Computed values

Q: What does r2SCAN+rVV10 give for (Si, C)-codoped AlN in the layered hexagonal structure (buckling fixed at zero, 2.08% cation and 2.08% anion substitution, respectively) (no applied stress, one SQS realization with cell contents Al47SiCN47)?
A: The mean qB(Al) is 2.53 e, the mean qB(Si) is 3.09 e, the mean qB(N) is -2.53 e and the mean qB(C) is -3.13 e.

Q: What does r2SCAN+rVV10 give for AlN, layered hexagonal, buckling suppressed by constraint, cation-site dopants Mg (16.7%) and Zr (16.7%) (in-plane lattice fixed to that of wurtzite (0001) at +1% biaxial strain, one Al32Mg8Zr8N48 special quasirandom structure)?
A: The mean qB(Al) is 2.52 e, the mean qB(Mg) is 1.70 e, the mean qB(Zr) is 2.28 e and the mean qB(N) is -2.34 e.

Task: estimate the r2SCAN+rVV10 result for sphalerite-type AlN with B and Gd occupying 12.5% and 12.5% of the cation sublattice, respectively (no applied stress, one SQS realization with cell contents Al36B6Gd6N48).
Answer: mean qB(Al) 2.48 e, mean qB(Gd) 1.87 e, mean qB(B) 2.23 e and mean qB(N) -2.38 e

Task: estimate the r2SCAN+rVV10 result for zinc blende Al0.67Sc0.33N with Zn on 8.33% of the cation sites and Ti on 8.33% of the cation sites (stress-free, one quasi-random Al24Sc16Ti4Zn4N48 cell).
Answer: mean qB(Al) 2.48 e, mean qB(Sc) 1.86 e, mean qB(Zn) 1.05 e, mean qB(Ti) 2.01 e and mean qB(N) -2.12 e